{"compound": "BeGeAs2", "space_group": "I-42d", "system": "(001) surface, ending in half a plane of As over BeGe, from the bulk band edges", "method": "r²SCAN", "ionisation energy [eV]": 5.31}
{"compound": "SrAl2Te2Se2", "space_group": "Cccm", "system": "(011) surface, ending in TeSe over SrAl2, from the bulk band edges", "method": "r2SCAN+rVV10", "ionisation energy [eV]": 5.93}
{"compound": "orthorhombic Hg2CdSeS2(110)", "space_group": "Cmc2_1", "system": "HgCdSeS-terminated, with HgCdSeS beneath, from the bulk band edges", "method": "r2SCAN+rVV10", "ionisation energy [eV]": 5.75}
{"compound": "tetragonal TlPrMo2O8(112)", "space_group": "P4/nnc", "system": "O-terminated, with O beneath, from the bulk band edges", "method": "HSE", "remark": "4f levels left out", "ionisation energy [eV]": 7.72}